Calculated properties

We ran HSE on rhombohedral ordered InP0.5As0.5 (R3m, no. 160) (+3% biaxial strain in (0001), no Poisson relaxation) and found that its calculated E_g is 0.4 eV.